Calculated properties

HSE06 on r2SCAN geometries gives an O atom (bonded to 3 Ga; to 2 Ga and 1 Zn without the defect; 3.79 Å from the defect) at an O vacancy holding two H (charge 0; as two H on metals; the missing O was bonded to 1 In and 2 Ga; nearest metals In at 1.9 Å, Ga at 2.0 Å, Ga at 2.5 Å, Ga at 3.2 Å and Ga at 3.6 Å) in amorphous oxide with a metal composition of In:Ga:Zn = 2:3:1 (remark: such values missed their lab check; a learned potential made the glass; includes a lasting rearrangement of the glass; the sign means little, as η is near 1) a ¹⁷O NMR quadrupolar coupling parameter C_Q of -3.92 MHz. HSE06 hybrid DFT gives the Ga-C pair (Ga_Al–C_Al) in α-Al₂O₃ (No. 167) (in its lowest form at each charge) (remark: not checked against measurements) a (2+/3+) triple donor level above the valence band of 0.26 eV, a ∂(ε(+3/+2) − E_VBM)/∂P of -15 meV/GPa and a d(EC − ET)/dp, +3/+2 level of 66 meV/GPa. DD-RSH-CAM gives interstitial Au in ScAl7N8 (Cm) (an ordered alloy) (remark: a lower state may be missing; a charge may not be stable; the carriers may be the host's own; a further charge may be stable; this method missed its lab check) a highest stable charge state of 4 e. RPBE gives Ga/NiSi(010) (single adatom, clean surface, Pnma setting with b shortest) (remark: the same calculation in r2SCAN+rVV10 missed its lab check on metal adatoms; probably depends on the cell's size; the thin slab distorts; the surface is metastable, as it has a lower form) an energy of adsorption from the free atom (negative for stable adsorption) of -3.039 eV. LDA on r2SCAN+rVV10 geometries gives ferroelectric orthorhombic (Pca2_1) Hf₀.₅Zr₀.₅O₂(111) sandwiched between short-circuited Rh(111) electrodes (6 cation planes thick, ordered alloy, fcc Rh strained to fit the film, abrupt single-domain model, polarization counted from cubic fluorite, with 1 O added for each outermost cation at its top interface, at the bottom electrode) (remark: the same calculation in r2SCAN+rVV10 missed its lab check; includes any change in the interface's bonding) an n-type Schottky barrier for P away from the electrode relative to P toward it of 0.01 eV. LAK on r2SCAN geometries gives a Zn atom (bonded to 3 O; 3.89 Å from the defect) at an O vacancy holding two H (charge +2; as one H on metal and a hydroxyl; the missing O was bonded to 2 Ga and 1 Zn; nearest metals Ga at 1.8 Å, Ga at 1.9 Å, Zn at 3.2 Å, Ga at 3.4 Å and Ga at 3.5 Å) in amorphous GaZnO_x (Ga/Zn = 2/1) (remark: such values missed their lab check; a learned potential made the glass) a ⁶⁷Zn quadrupole coupling constant (C_Q) of 44.9 MHz. LAK on r2SCAN geometries predicts that an In atom (bonded to 6 O; 2.48 Å from the defect) at interstitial H (charge -1; as a hydroxyl; nearest metals In at 2.5 Å, Zn at 2.5 Å, In at 2.6 Å, In at 2.7 Å and In at 3.0 Å) in amorphous In-Zn oxide (In:Zn = 2:1) (remark: such values missed their lab check, which had only other elements; a learned potential made the glass; it may ionize in a larger cell; metals trap two of the electrons, and in HSE06 such forms are almost never as stable as charge +1) has a QCC C_Q for In-115 of 221 MHz. RPBE//r2SCAN+rVV10 predicts that the reaction S(g) → S(surface) on rearranged form of bare C54-TiSi₂(001), after adsorbing 11.5 S per nm² (1.57 nm² cell) (remark: not checked against measurements; a rebuilt layer, which a real surface needn't reach) has an average ΔE of reaction over the coverage range from zero to the present coverage of -4.00 eV. rev-vdW-DF2 gives the dissociation of adsorbed H₂O into adsorbed OH and H on the Si/Ti-terminated Ti₅Si₃(0001) surface (remark: not checked against measurements; the program warned about an electronic state) a reaction energy with each species adsorbed separately of -2.82 eV. r2SCAN+rVV10 predicts that the etch step (*Ge)SiHCl2 + HCl(g) → *GeH + SiHCl3(g) (HCl breaking the last Si-Ge back bond) on H-Ge(111) surface with each top Ge atom singly terminated (1.25 nm² cell) (remark: this method missed its lab check on barriers) has a forward barrier from the adsorbed state of 1.47 eV, a transition-state energy relative to the separated reactants of 1.27 eV, an E(TS) − E(adsorbed products) of 1.99 eV and a ΔE_overall (maximum of later-state minus earlier-state energy, incl. desorption) of 1.47 eV. r2SCAN on r2SCAN+rVV10 geometries predicts that an O atom (bonded to 3 Ta of the surface) of reacted acetic acid (split into C2H3O (on Ta), O (on Ta) and H (on Ta)) on bare θ-TaN(0001), ending in Ta (coverage 1.12 per nm²) (remark: the surface is metastable, as it has a lower form; other products may be lower) has an initial-state Bader charge of O (no core hole) of -1.21 e, a QTAIM charge of O in the presence of the core hole, including the hole's charge of -0.78 e and a Bader electron gain ΔN of the adsorbate in response to core ionization (overestimates the transferred charge) of 0.60. optB88-vdW//rev-vdW-DF2 predicts that the reaction CH2* → CH* + H* on Si-terminated HfSi(210) (axes b < c < a) (remark: not checked against measurements) has a reaction energy with each species adsorbed separately of 0.25 eV. all-electron r2SCAN ΔSCF on r2SCAN+rVV10 geometries predicts that an N atom (bonded to 2 C) of gaseous N,N'-dimethylacetamidine (HMe-amd) (isolated molecule) has a N 1s binding energy shift relative to N bonded to 3 H in gas-phase NH₃ of -2.43 eV. r2SCAN+rVV10 predicts that a surface O atom (bonded to 2 Hf, and to Zr of the adsorbate; 0.7 Å below the adsorbate-free surface's top heavy atom) beside the adsorbed product of the step O-H* + O-Zr(C5H5)(NMe2)2* → (O)2Zr(C5H5)(NMe2)* + HNMe2 (earlier: ZrCp(NMe2)3 binds at O-H and loses NMe2 as HNMe2) on hydroxylated monoclinic HfO2(-111), with 2.3 terminal OH and 2.3 bridging OH per nm² (coverage 0.76 per nm²) (remark: the product may have lower forms) has a smallest bonded O–Hf distance of 2.03 angstrom, a longest O-Hf bond distance of 2.14 angstrom and an O(surface)-Zr(adsorbate) bond distance of 2.08 angstrom. DD-r2SCAN gives Ti incorporated on the Ga sublattice (Ti_Ga) in zinc-blende GaP (net spin 1 μB at charge 0 and 2 μB at charge -1) (remark: such values missed their lab check) a lattice relaxation energy in charge state 0, starting from the relaxed structure of charge state -1 of 0.10 eV, a Huang-Rhys parameter for charge state 0, from the relaxed geometry of charge state -1 of 3.5, an effective vibrational quantum ħΩ at charge 0 along the generalized coordinate Q between charge states 0 and -1 of 24 meV, a lattice relaxation energy in charge state -1, starting from the relaxed structure of charge state 0 of 0.10 eV, a Huang-Rhys parameter for charge state -1, from the relaxed geometry of charge state 0 of 3.4 and an effective vibrational quantum ħΩ at charge -1 along the generalized coordinate Q between charge states 0 and -1 of 25 meV. r2SCAN+rVV10 predicts that polar orthorhombic (Pca21) HfO2 with La on 6.25% of the cation sites and compensating vacancies on 1.56% of the O sites (clamped to the polar phase's (001) plane at +2% biaxial strain, in its own lowest orientation, one quasi-random Hf30La2O63 cell) (remark: not checked against measurements) has a shortest lattice parameter of the pseudocubic cell of 4.991 angstrom, an intermediate pseudocubic lattice parameter of 5.144 angstrom and a long-axis lattice parameter of the pseudocubic cell of 5.369 angstrom.